First-principles data

| crystal | space group | system | theory | remark | result |
|---|---|---|---|---|---|
| interstitial H in amorphous In-Ga oxide (In:Ga = 1:1) | - | charge -1, as a hydroxyl whose O is bonded to Ga at 1.85 Å, In at 2.14 Å, with the next O 1.68 Å from H | r2SCAN | a learned potential made the glass; this method's wavenumbers just missed their lab check | harmonic vibrational frequency of the O-H stretch 3149 cm-1; oxygen–hydrogen bond length 0.992 Å; Bader charge on H 0.62 e |
| clean Ru(0001) surface | - | O atom (bonded to O, and to 2 Ru of the surface) of intact adsorbed O2, 0.99 nm⁻² coverage | RPBE ΔSCF on r2SCAN+rVV10 geometries | at best metastable, as a reacted form is lower | oxygen 1s electron binding energy below the Fermi level after calibration against a single experimental peak 531.12 eV |
| amorphous Al2O3 with 7.2 OH/nm² | - | reaction Mo(CO)6 → Mo(CO)5* + CO at a full inhibitor layer of benzotriazole (bound by benzotriazole + OH* → C6H4N3* + H2O; 3.6 per nm²), less one molecule per cell,, surface cell area 1.11 nm² | HSE06-D3(BJ)//r2SCAN+rVV10 | not checked against measurements; one patch of a glass that a learned potential made; the slab has a lower form | energy of the transition state with respect to the separated reactants 0.68 eV; Ea from the adsorbed state 1.52 eV; reaction energy to the adsorbed products, relative to the separated reactants 0.70 eV; reaction energy between isolated reactants and isolated products 0.67 eV |
| InAs | F-43m | Al on In's site at the coherent twin boundary on (111), a rotation twin, charge 0 | PBEsol on r2SCAN geometries | not checked against measurements | E_seg at the site nearest the fault plane, negative for binding 0.011 eV; segregation energy at the lowest-energy site near the fault (negative = bound) -0.007 eV |
| InGaZnO4 | P2/m | Hf on In's site, Ga and Zn ordered in rows, charge +1, on the In site with 6 O at 2.17 to 2.23 Å, atom: Hf with 7 O at 2.07 to 2.33 Å, part of the defect | r2SCAN | - | ground-state partial charge on hafnium from Bader analysis 2.66 e |
| tetragonal ZrO2 | - | point defect Cr_i | DD-RSH-CAM | a lower state may be missing; this method missed its lab check on levels | zero-phonon energy for electron capture at a centre of charge +4 4.77 eV; relaxation energy E_rel (electron capture, initial charge +4) 1.68 eV; mean phonon energy Eph for capture of an electron by the +4 charge state 52 meV; lower bound to the Huang-Rhys S factor for electron capture at a centre in charge state +4 32.2; classical barrier for electron capture by multiphonon emission at a center of charge +4 1.41 eV; vertical emission energy for radiative electron capture by the +4 state 3.08 eV |
| V_O near the a-HfO2/a-InGa3Zn2O8 interface | - | 0.2 Å into the amorphous HfO2 from interface 1, total charge 0, reaction: the O vacancy + H2 → 2 H on its cations | HISS | one path at one site in one model; may include a change elsewhere in the stack; the products have a lower arrangement; not checked against measurements | energy change from the isolated neutral site and gaseous H2 to the final state 0.32 eV |
| dehydrated amorphous SiO2 with strained, exposed Si sites and 1.4 free OH/nm² | - | C atom (bonded to 3 H and Si; C-Si 1.85 Å) of intact adsorbed SiMe3(NMe2), 0.69 nm⁻² coverage | r2SCAN+rVV10 | one small patch, and a learned potential made the glass; the surface is metastable, as it has a lower form | d(C–H) 1.09 Å; perpendicular height above the outermost heavy atom of the adsorbate-free substrate 0.5 Å |
| amorphous form of HfOF2 | - | reaction Hf(CH3)2* + F* + CH4(g) → Hf(CH3)3* + HF(g) at a top Hf atom (originally bonded to 6 F), 1.39 nm² supercell | HSE06-D3(BJ)//r2SCAN+rVV10 | not checked against measurements; one site of one small amorphous model | ligand-uptake reaction energy 2.38 eV |
| dissociation of adsorbed MoOBr3 into adsorbed MoBr3 and O on Mo(321) | - | - | RPBE//rev-vdW-DF2 | this method puts whole depositions too far uphill | ΔE of reaction with adsorbates at infinite separation 0.45 eV |
| isolated neutral Be–Sc atom pair | - | energetically lowest electronic state obtained | scalar-relativistic r2SCAN | - | energy of the next electron configuration found above the lowest at 1.2 Å separation 0.59 eV; energy of the next electron configuration found above the lowest at 1.3 Å separation 0.64 eV; energy of the next electron configuration found above the lowest at 1.4 Å separation 0.42 eV; energy of the next electron configuration found above the lowest at 1.5 Å separation 0.15 eV; energy of the next electron configuration found above the lowest at 1.6 Å separation 0.02 eV; energy of the next electron configuration found above the lowest at 1.8 Å separation 0.25 eV |
| the gas-phase ion-pair formation e⁻ + SiF3O → SiOF2⁺ + F⁻ + e⁻ | - | - | PBE0-D3(BJ)//ωB97X-D3(BJ) | not checked against measurements | thermochemical threshold Eth(0 K) 12.46 eV |
| heterogeneous reaction TaF5(gas) + 5 AlI3(gas) → Ta(solid) + 5 AlFI2(gas) + 5/2 I2(gas) | - | - | rev-vdW-DF2 | this method missed its lab check, putting depositions too far uphill | electronic energy change of the reaction, ΔE 3.75 eV; reaction Gibbs energy at 200 °C with all gaseous species at partial pressures of 1 bar 2.62 eV; reaction Gibbs energy at 300 °C with all gaseous species at partial pressures of 1 bar 2.40 eV; reaction Gibbs energy at 400 °C with all gaseous species at partial pressures of 1 bar 2.17 eV |
| isolated neutral H–Ni atom pair | - | lowest electronic state found, relative to the separated-atom limit | scalar-relativistic r2SCAN | not checked against measurements | pair potential V(r) at r = 0.05 Å 5570.4 eV; pair potential V(r) at r = 0.07 Å 3514.3 eV; pair potential V(r) at r = 0.1 Å 2074.0 eV; pair potential V(r) at r = 0.125 Å 1459.6 eV; pair potential V(r) at r = 0.15 Å 1078.1 eV; pair potential V(r) at r = 0.2 Å 636.7 eV |
| interstitial O in amorphous In-Ga oxide (In:Ga = 1:5) | - | mean over sites, Fermi level at the conduction band minimum, against ½O2 | DD-PBE0 | a learned potential made the glass; not checked against measurements, and a related check on crystals missed | energy required to form the defect in charge state 0 1.03 eV; energy required to form the defect in charge state -2 -2.66 eV |
| baddeleyite-type HfO2 | - | point defect Fe_Hf, M_tot = 6 μ_B at q = +2, M_tot = 5 μ_B at q = +1 | HISS | the same atoms are lower as another defect; the spin is unsure; such values missed their lab check | Eem^vert (e⁻ capture, initial q = +2) 4.43 eV |
| a bilayer of α-In2Se3 (fourfold side up) on α-In2Se3 (fourfold side down) midway between AbBcA BaCcB and AbBcA CbAaC stacking | - | sites lettered from the bottom, anions in capitals, doped by two symmetric gates, carriers at 300 K, atoms held fixed | LDA | not checked against measurements | electronic free energy relative to AbBcA BaCcB stacking with 3×10¹³ electrons per cm² 24.74 meV per unit cell |
| gaseous SiI(NMe2)3⁻ | - | doublet, anion of: tris(dimethylamino)iodosilane | ωB97X-D3(BJ) | the ion is at best metastable | Hirshfeld partial charge on silicon 0.33 e; Hirshfeld partial charge on iodine -0.61 e; net Hirshfeld charge of each dimethylamido group -0.24 e; Hirshfeld atomic spin population of silicon 0.54; Hirshfeld atomic spin population of iodine 0.19; minimum Hirshfeld-partitioned net spin population of an N(CH₃)₂ ligand 0.07 |
| the reactant complex of the gas-phase reaction HfCp2Cl2 + Si(OH)(NH2)3 → Hf(OSi(NH2)3)CpCl2 + CpH | - | singlet; second reactant: a molecular model of a silanol on nitride; surface modeled: silicon nitride | ωB97X-D3(BJ) | - | r(H–C) for the bond made in the reaction 2.94 Å; Mayer bond order for the hydrogen–carbon bond established in the course of the reaction 0.00 |
| AlCl(ads) on Al3Ti(110) with Al termination | - | - | rev-vdW-DF2 | this method missed its lab check on binding energies | harmonic ΔG_ads at 200 °C, 10 Pa -0.91 eV; harmonic ΔG_ads at 300 °C, 10 Pa -0.68 eV; harmonic ΔG_ads at 400 °C, 10 Pa -0.45 eV |
| gaseous ZnEt(NH2) | - | name: amido(ethyl)zinc | ωB97M-V without VV10//ωB97X-D3(BJ) | - | permanent electric dipole moment 0.71 D |
| gaseous PbBr3 | - | name: lead tribromide | ωB97M-V without VV10//ωB97X-D3(BJ) | not checked against measurements | mean static electronic polarizability volume α′ 18.8 Å3 |
| gas-phase reaction MoO2Br2 + Si(OCH3)(OSiH3)3 → MoO(OSi(OSiH3)3)(CH3O)Br2 | - | second reactant: a molecular model of a methoxy group; surface modeled: silica | PBE0-D3(BJ)//ωB97X-D3(BJ) | not checked against measurements; part of the path wasn't followed, so the barrier may be higher | enthalpy of activation at 298 K measured from the separated reactants along the singlet path 31.3 kJ/mol |
| one iridium atom adsorbed on the (111) surface of iridium already carrying 7.8 oxygen atoms per square nanometer | - | supercell area of 1.03 nm² | rev-vdW-DF2 | - | sum of net atomic Bader charges over the adsorbate 0.84 e; work-function difference between the surface with and without the adsorbate -0.23 eV; largest harmonic frequency of the adsorbed species 251 cm-1 |
| elementary step cyclo[CCCH2CHCHCCHCH]* → cyclo[CCCHCHCCHCHCH]* + H* on the Rh(111) surface | - | - | harmonic transition-state theory on r2SCAN+rVV10//rev-vdW-DF2 | the same calculation in rev-vdW-DF2 missed its lab check on barriers; the slab's lower magnetic state isn't used | log10(kf/s⁻¹) at 200 °C 7.4; log10(kf/s⁻¹) at 300 °C 8.4; log10(kf/s⁻¹) at 400 °C 9.2; log10 of the reverse rate constant in s⁻¹ at 300 °C, per site at unit coverages 3.6 |
| zinc blende Al0.75Sc0.25N doped with 4.17% Gd on the cation sites | - | fully relaxed, single Al34Sc12Gd2N48 SQS | r2SCAN+rVV10 | - | effective number of nearest neighbors of N 3.8; average bond length of N 1.944 Å |
| gaseous CdBr2 | - | name: cadmium dibromide | binary-encounter-Bethe (BEB) theory on Hartree-Fock orbitals with an ωB97M-V threshold | not checked against measurements | Maxwellian-averaged ionization rate coefficient at an electron temperature of 2 eV 3.7e-16 m³/s; Maxwellian-averaged ionization rate coefficient at an electron temperature of 3 eV 3.1e-15 m³/s; Maxwellian-averaged ionization rate coefficient at an electron temperature of 5 eV 2e-14 m³/s; Maxwellian-averaged ionization rate coefficient at an electron temperature of 10 eV 9.4e-14 m³/s |
| polar orthorhombic (Pca21) ZrO2 with Ni on 6.25% of the cation sites and compensating vacancies on 3.12% of the O sites | - | stress-free, one quasi-random Zr30Ni2O62 cell | r2SCAN+rVV10 | not checked against measurements | calculated electronic band gap (counting any defect levels) 2.3 eV |
| otherwise H-passivated Ge(110) surface | - | reaction P(SiH3)3(g) → P(SiH3)2* + SiH3* (dissociative adsorption) at two bonded surface atoms (bare Ge and bare Ge), 1.36 nm² supercell | r2SCAN+rVV10 | not checked against measurements | E_ads of the unreacted molecule (negative = bound) -0.95 eV; E(product) − E(separated reactants) -1.56 eV |
| one Pt atom on free-standing monolayer 1H-MoS2 with a vacancy of one Mo and three of its S neighbours (cut from the upper face) | - | at the transition state for passing through | r2SCAN+rVV10 | - | E_def(sheet) 0.43 eV |
| dissociative electron attachment to gas-phase AlCl2(NiPr2) producing AlCl2⁻ and NiPr2 | - | - | PBE0-D3(BJ)//ωB97X-D3(BJ) | not checked against measurements | thermochemical threshold Eth(0 K) 1.50 eV |
| amorphous In-Ga-Zn oxide (In:Ga:Zn = 2:2:1) | - | Ga atom (bonded to 4 O; 3.03 Å from the defect) at interstitial H (charge +1; as a hydroxyl; nearest metals In at 2.6 Å, Ga at 2.6 Å, In at 2.7 Å, Ga at 2.7 Å and Ga at 3.0 Å) | LAK on r2SCAN geometries | such values missed their lab check; a learned potential made the glass | quadrupole interaction constant C_Q of the ⁷¹Ga nucleus -9.5 MHz |